Simulation summary

formula & system & theory & remark & result \\
\hline
formation of [Cu(NO₃)(H₂O)₅]⁺ from [Cu(H₂O)₆]²⁺ and NO₃⁻ with release of H₂O in aqueous solution & ligand, in any protonation state: nitrate & ωB97M-V/C-PCM//B3LYP-D4 with no outer waters & the same calculation in ωB97M-V/SMD missed its lab check & log₁₀ K_bind (25 °C) 4.4 \\
the aqueous equilibrium [Zr(H2O)8]⁴⁺ + Cl⁻ ⇌ [ZrCl(H2O)7]³⁺ + H2O & - & r2SCAN-D4/SMD//B3LYP-D4 with 12 explicit outer waters & the same calculation in ωB97M-V/SMD missed its lab check; the method's mean absolute error on like measurements is 1.9 log units & log₁₀ K_bind (25 °C) 0.4 \\
reaction of [Ni(C₂H₇NO)(H₂O)₄]²⁺ with C₂H₇NO in water to give [Ni(C₂H₇NO)₂(H₂O)₂]²⁺ and 2 H₂O & ligand, in any protonation state: ethanolamine & ωB97M-V/SMD//B3LYP-D4 with no outer waters & this method missed its lab check; the method's mean absolute error on like measurements is 8.1 log units & log₁₀ K_bind (25 °C) 6.3; standard Gibbs free energy of reaction at 25 °C -36.2 kJ mol⁻¹ \\
solution equilibrium [Ru(H₂O)₆]^3+ + C₆H₁₅NO₃ <=> [Ru(C₆H₁₅NO₃)(H₂O)₃]^3+ + 3 H₂O with water as the solvent & ligand, in any protonation state: triethanolamine & ωB97M-V/C-PCM//B3LYP-D4 with no outer waters & the same calculation in ωB97M-V/SMD missed its lab check & log₁₀ K_bind (25 °C) 22.8 \\
the aqueous equilibrium [RuF5(H2O)]⁻ + F⁻ ⇌ [RuF6]²⁻ + H2O & - & PBE0-D3(BJ)/SMD//B3LYP-D4 with no outer waters & the same calculation in ωB97M-V/SMD missed its lab check; the method's mean absolute error on like measurements is 8.8 log units & log₁₀ K_bind (25 °C) 13.5 \\
aqueous-phase ligand substitution step [Cu(H₂O)₆]²⁺ + C₂H₃N₃ ⇄ [Cu(C₂H₃N₃)(H₂O)₅]²⁺ + H₂O & ligand, in any protonation state: 1,2,3-triazole & ωB97M-V/SMD//B3LYP-D4 with 12 explicit outer waters & this method missed its lab check; the method's mean absolute error on like measurements is 1.8 log units & log₁₀ K_bind (25 °C) 2.9; standard Gibbs free energy of reaction at 25 °C -16.7 kJ mol⁻¹ \\
aqueous 1:1 reaction of [Fe(H₂O)₆]³⁺ with the C₄H₄O₄²⁻ anion yielding [Fe(C₄H₅O₄)(OH)(H₂O)₄]⁺ plus H₂O & ligand, in any protonation state: succinate & ωB97M-V/SMD//B3LYP-D4 with 12 explicit outer waters & this method missed its lab check; the method's mean absolute error on like measurements is 1.8 log units & log₁₀ K_bind (25 °C) 5.4; standard Gibbs free energy of reaction at 25 °C -31.1 kJ mol⁻¹ \\
aqueous-phase ligand substitution step [Zn(NH₃)₂(H₂O)₄]²⁺ + NH₃ ⇄ [Zn(NH₃)₃(H₂O)₃]²⁺ + H₂O & - & DLPNO-CCSD(T)/CBS//B3LYP-D4 plus ωB97M-V/SMD solvation with no outer waters & the same calculation in ωB97M-V/SMD missed its lab check; the method's mean absolute error on like measurements is 9.5 log units & log₁₀ K_bind (25 °C) 4.4 \\
aqueous-phase ligand substitution step [Ru(NH₃)₃(H₂O)₃]²⁺ + NH₃ ⇄ [Ru(NH₃)₄(H₂O)₂]²⁺ + H₂O & - & ωB97M-V/C-PCM//B3LYP-D4 with no outer waters & the same calculation in ωB97M-V/SMD missed its lab check & log₁₀ K_bind (25 °C) 6.7 \\
complex formation equilibrium [Al(H₂O)₆]³⁺ + C₄H₅NO₄²⁻ ⇄ [Al(C₄H₅NO₄)(H₂O)₃]⁺ + 3 H₂O in aqueous medium & ligand, in any protonation state: L-aspartate & PBE0-D3(BJ)/SMD//B3LYP-D4 with no outer waters & the same calculation in ωB97M-V/SMD missed its lab check; the method's mean absolute error on like measurements is 8.8 log units & log₁₀ K_bind (25 °C) 32.5 \\
binding of F⁻ to [AlF₃(H₂O)₃] in water to give [AlF₄(H₂O)₂]⁻ and H₂O & - & DLPNO-CCSD(T)/CBS//B3LYP-D4 plus ωB97M-V/SMD solvation with no outer waters & the same calculation in ωB97M-V/SMD missed its lab check; the method's mean absolute error on like measurements is 9.5 log units & log₁₀ K_bind (25 °C) 17.0 \\
aqueous-phase ligand substitution step [Fe(NH₃)(H₂O)₅]²⁺ + NH₃ ⇄ [Fe(NH₃)₂(H₂O)₄]²⁺ + H₂O & - & r2SCAN-D4/SMD//B3LYP-D4 with 12 explicit outer waters & the same calculation in ωB97M-V/SMD missed its lab check; the method's mean absolute error on like measurements is 1.9 log units & log₁₀ K_bind (25 °C) 2.1 \\
aqueous complexation reaction [Cr(H₂O)₆]³⁺ + CH₂N₅⁻ = [Cr(CH₃N₅)(OH)(H₂O)₄]²⁺ + H₂O & ligand, in any protonation state: 5-aminotetrazolate & r2SCAN-D4/SMD//B3LYP-D4 with no outer waters & the same calculation in ωB97M-V/SMD missed its lab check; the method's mean absolute error on like measurements is 8.8 log units & log₁₀ K_bind (25 °C) 18.2 \\
[In(H₂O)₆]³⁺ + NH₃ ⇌ [In(NH₃)(H₂O)₅]³⁺ + H₂O in water & - & PBE0-D3(BJ)/SMD//B3LYP-D4 with 12 explicit outer waters & the same calculation in ωB97M-V/SMD missed its lab check; the method's mean absolute error on like measurements is 2.2 log units & log₁₀ K_bind (25 °C) 7.1 \\
the aqueous equilibrium [Zn(H2O)6]²⁺ + C6H5O3⁻ ⇌ [Zn(C6H5O3)(H2O)4]⁺ + 2 H2O & ligand, in any protonation state: maltolate & ωB97M-V/SMD//B3LYP-D4 with no outer waters & this method missed its lab check; the method's mean absolute error on like measurements is 8.1 log units & log₁₀ K_bind (25 °C) 14.9; standard Gibbs free energy of reaction at 25 °C -84.8 kJ mol⁻¹ \\
aqueous complexation reaction [Ru(H₂O)₆]³⁺ + CHN₄⁻ = [Ru(CH₂N₄)(OH)(H₂O)₄]²⁺ + H₂O & ligand, in any protonation state: tetrazolate & ωB97M-V/SMD//B3LYP-D4 with 12 explicit outer waters & this method missed its lab check; the method's mean absolute error on like measurements is 1.8 log units & log₁₀ K_bind (25 °C) 10.2; standard Gibbs free energy of reaction at 25 °C -58.4 kJ mol⁻¹ \\
the aqueous equilibrium [Co(H2O)6]³⁺ + CH2N5⁻ ⇌ [Co(CH2N5)(H2O)5]²⁺ + H2O & ligand, in any protonation state: 5-aminotetrazolate & LC-ωPBE-D3(BJ)/SMD//B3LYP-D4 with no outer waters & the same calculation in ωB97M-V/SMD missed its lab check; the method's mean absolute error on like measurements is 8.8 log units; a ligand is largely a radical, so the oxidation state is only formal & log₁₀ K_bind (25 °C) 26.8 \\
aqueous complexation reaction [Ru(H₂O)₆]³⁺ + C₄H₄NO₂⁻ = [Ru(C₄H₄NO₂)(H₂O)₅]²⁺ + H₂O & ligand, in any protonation state: succinimidate & LC-ωPBE-D3(BJ)/SMD//B3LYP-D4 with no outer waters & the same calculation in ωB97M-V/SMD missed its lab check; the method's mean absolute error on like measurements is 8.8 log units & log₁₀ K_bind (25 °C) 24.8 \\
[Fe(H₂O)₆]³⁺ + C₃H₁₀N₂ ⇌ [Fe(C₃H₁₁N₂)(OH)(H₂O)₄]³⁺ + H₂O in water & ligand, in any protonation state: 1,3-diaminopropane & PBE0-D3(BJ)/SMD//B3LYP-D4 with no outer waters & the same calculation in ωB97M-V/SMD missed its lab check; the method's mean absolute error on like measurements is 8.8 log units & log₁₀ K_bind (25 °C) 21.0 \\
the aqueous equilibrium [Co(H2O)6]²⁺ + C2H8N2 ⇌ [Co(C2H8N2)(H2O)4]²⁺ + 2 H2O & ligand, in any protonation state: ethylenediamine & LC-ωPBE-D3(BJ)/SMD//B3LYP-D4 with no outer waters & the same calculation in ωB97M-V/SMD missed its lab check; the method's mean absolute error on like measurements is 8.8 log units & log₁₀ K_bind (25 °C) 14.5 \\
aqueous equilibrium [La(H2O)9]³⁺ + Cl⁻ ⇌ [LaCl(H2O)7]²⁺ + 2 H2O & - & ωB97M-V/SMD//B3LYP-D4 with no outer waters & this method missed its lab check; the method's mean absolute error on like measurements is 8.1 log units & log₁₀ K_bind (25 °C) 4.0; standard Gibbs free energy of reaction at 25 °C -22.7 kJ mol⁻¹ \\
[Cr(NH₃)(H₂O)₅]³⁺ + NH₃ ⇌ [Cr(NH₃)₂(H₂O)₄]³⁺ + H₂O in water & - & LC-ωPBE-D3(BJ)/SMD//B3LYP-D4 with no outer waters & the same calculation in ωB97M-V/SMD missed its lab check; the method's mean absolute error on like measurements is 8.8 log units & log₁₀ K_bind (25 °C) 8.3 \\
the aqueous equilibrium [Pd(H2O)4]²⁺ + C2H2N3⁻ ⇌ [Pd(C2H3N3)(OH)(H2O)2]⁺ + H2O & ligand, in any protonation state: 1,2,4-triazole & ωB97M-V/SMD//B3LYP-D4 with no outer waters & this method missed its lab check; the method's mean absolute error on like measurements is 8.1 log units & log₁₀ K_bind (25 °C) 23.5; standard Gibbs free energy of reaction at 25 °C -134.0 kJ mol⁻¹ \\
the aqueous equilibrium [AuBr2(H2O)2]⁺ + Br⁻ ⇌ [AuBr3(H2O)] + H2O & - & r2SCAN-D4/SMD//B3LYP-D4 with 12 explicit outer waters & the same calculation in ωB97M-V/SMD missed its lab check; the method's mean absolute error on like measurements is 1.9 log units & log₁₀ K_bind (25 °C) 4.4 \\